First-principles data

With r²SCAN, we obtain for a H_i center in hexagonal GaN (charge state +1) (remark: rough, as an atom is too loosely held to be harmonic) a H–N stretching force constant for the nearest N atom of 40.3 eV/Å², a H–Ga stretching force constant for the nearest Ga atom of 1.6 eV/Å² and a k_stretch(H–Ga) for the 2nd–4th closest Ga atoms to H of 1.2 eV/Å².

Calculations on a H_i center in 2H-AlN (charge state +1) with GGA-PBEsol (remark: rough, as an atom is too loosely held to be harmonic) yield a H–N stretching force constant for the nearest N atom of 37.2 eV/Å², a H–Al stretching force constant for the nearest Al atom of 2.0 eV/Å² and a k_stretch(H–Al) for the 2nd–4th closest Al atoms to H of 1.4 eV/Å².